Calculated properties

W3Ge2Si4 in Cm, +2.25% biaxial strain in the (100) plane by PET-OMat-S (machine-learned potential) => cell volume per atom 14.8 Å³ per atom
CdI2-type nickel dioxide by PET-OMat-S+D3(BJ) (machine-learned potential) => compression modulus 72 GPa
Mn-Fe-Pd compound MnFePd2 in I-4m2 by PBEsol (remark: not the ground state) => net magnetization 1.89 μ_B/atom
PZT 50/50 in R3m, (0001)-plane biaxial strain: +1.6%, cell clamped out of plane by LDA => computed min. direct gap 2.644 eV
Zn2TeSe in P3m1 by r2SCAN => average electron effective mass 0.12 m_e
lanthanum lutetium aluminum oxide LaLuAl2O6 in Pmma, ordered Pmma structure with 33% unlike-atom pairs by TPSS (remark: doubtful: it includes the strain energy of another functional's geometry) => formation energy from the elements -3.41 eV atom⁻¹
Ga2PAs in Pmn21 by WC => computed min. direct gap 0.944 eV [lab value: GaP0.5As0.5 (alloy, F-43m): smallest direct gap = 2.04 eV (polycrystal, 1e+17 carriers per cm³, 300 K, electroreflectance)]
MoWS3Se, 2D sheet, in-plane uniaxial ε = +1.6%, ⊥ shortest lattice translation, other dimensions kept constant by PBEsol => E_strain 2.974 meV per atom, 2D uniaxial stress σ (positive in tension) 2.128 N/m
tin silicide SnSi3 in R-3m by PBEsol => wavenumber of the lowest-lying optical phonon at the Brillouin zone centre (negative if imaginary) -35.04 1/cm
gallium aluminum arsenide Ga2AlAs3 in P3m1 by PBE+D3(BJ) => cell volume per atom 23.1 Å³ per atom
rutile-type zirconia in P42/mnm by r2SCAN => computed VBM–CBM gap 4.10 eV [lab value: ZrO2 (phase not stated): band gap = 5.8 eV]
BiSbS3, 2D sheet, at the lattice parameters of BiSbSe3 by LAK (remark: doubtful) => electron affinity χ 5.46 eV
zirconium titanium oxide ZrTi3O8 in P3m1 by PBE => a-axis lattice constant 6.054 angstrom, cell parameter along the c axis 9.923 angstrom, density ρ 1.913 g/cm^3, mean distance to the closest neighbouring atom 1.828 angstrom
CsCl-type CaPd in Pm-3m by r2SCAN (remark: doubtful) => Fermi velocity averaged over the Fermi surface 7.158 10⁵ m/s
CsK2 in P63/mmc by LDA => formation energy from the elements -0.01 eV atom⁻¹
RhNiAl2 in P4/mmm, -1.2% biaxial strain in the (001) plane by PBEsol => cell volume per atom 12.4 Å³ per atom